With LAK on r²SCAN geometries, we obtain for an O atom (bonded to 2 In and 1 Zn; 3.60 Å from the defect) at interstitial H (charge -1; as a hydroxyl; nearest metals Zn at 2.2 Å, Zn at 2.4 Å, In at 2.8 Å, Ga at 2.9 Å and Zn at 3.1 Å) in a-InGaZnO₄ (remark: such values missed their lab check; a learned potential made the glass; metals trap two of the electrons, and in HSE06 such forms are almost never as stable as charge +1; includes a lasting rearrangement of the glass) a C_Q(¹⁷O) of 3.97 MHz.
With LAK on r²SCAN geometries, we obtain for an O atom (bonded to 2 In and 2 Zn; 2.61 Å from the defect) at interstitial H (charge -1; as H on metal; nearest metals In at 1.8 Å, Zn at 1.9 Å, In at 2.7 Å, Zn at 2.8 Å and Zn at 3.6 Å) in amorphous In-Ga-Zn oxide (In:Ga:Zn = 5:1:3) (remark: such values missed their lab check; a learned potential made the glass; usually not the lowest form at this charge) a C_Q(¹⁷O) of 2.44 MHz.
With LAK on r²SCAN geometries, we obtain for an O atom (bonded to 1 In, 2 Ga and 1 Zn at 1.88 to 2.30 Å) in a-In–Ga–Zn–O with cation ratio In:Ga:Zn = 2:2:1 (pristine structure from quench run 6) (remark: such values missed their lab check; a learned potential made the glass) a C_Q(¹⁷O) of 4.42 MHz.
Calculations on an O atom (bonded to 2 In and 2 Ga at 1.86 to 2.19 Å) in a-In–Ga–Zn–O with cation ratio In:Ga:Zn = 1:3:2 (pristine structure from quench run 2) with LAK on r²SCAN geometries (remark: such values missed their lab check; a learned potential made the glass) yield a C_Q(¹⁷O) of -1.00 MHz.